Computed values

Mg3AgZn2 in Cmmm was studied in r²SCAN, where its ΔEf equals -0.1 eV/atom.

The 121Sb Mössbauer spectrum of Ca3GdSb3 in Cc was studied in r²SCAN+rVV10, where its mean isomer shift δ with respect to InSb equals 1.46 mm/s.

Within r²SCAN, BiAlTeO6 in P312 is found to have an average Bader charge of Bi of 2.13 e, an average Bader charge of Al of 2.59 e, an average Bader charge of Te of 3.44 e and an average Bader charge of O of -1.36 e.

Ag3(SO4)Cl in P-43m was studied in HSE, where its theoretical bandgap energy equals 2.8 eV.

CaCu2Al3 in P6/mmm was studied in r²SCAN, where its Cu quadrupolar coupling magnitude equals 4.81 MHz, its highest nuclear quadrupole resonance frequency of copper equals 2.41 MHz, its Al-site Vzz equals -1.01 ×10²¹ V/m², its Al quadrupolar asymmetry parameter ηQ equals 0.40, its Al quadrupolar coupling magnitude equals 3.58 MHz and its highest nuclear quadrupole resonance frequency of aluminum equals 1.04 MHz.

Within r²SCAN+U+rVV10, Na2Mn2Br7 in C2/m is found to have an electron effective mass mn* (density of states) of 1.1 m₀, a NC (300 K) of 2.7e+19 cm^-3, a CB1–CB2 separation within the CBM spin channel of 4.76 eV, an energy of the opposite-spin conduction band minimum above the CBM of 3.19 eV, a hole effective mass mp* of 2.2 m₀ and a hole density-of-states effective mass of 2.8 m₀.

Rb4Sc3USe8 in R-3m was studied in r²SCAN+rVV10, where its atomic volume equals 28 Å³ per atom.

Within r²SCAN+rVV10, Ac4AuS7 in C2/m is found to have an electronic DOS at the Fermi energy of 0.034 per eV per atom.

Within r²SCAN+rVV10, Na3Nd2DyTe6 in C2/m is found to have an atomic volume of 32 Å³ per atom.

Within r²SCAN+rVV10, Ce(HPO3)2 in P-3m1 is found to have a shortest H–P distance of 1.40 Å, a shortest P–O distance of 1.53 Å and a shortest Ce–O distance of 2.23 Å.

Within HSE, GaPaBr6 in C2/m is found to have a theoretical bandgap energy of 2.4 eV.

Within r²SCAN, LaAg5Al7 in Imm2 is found to have an average Bader charge of La of 1.34 e, an average Bader charge of Ag of -1.08 e and an average Bader charge of Al of 0.58 e.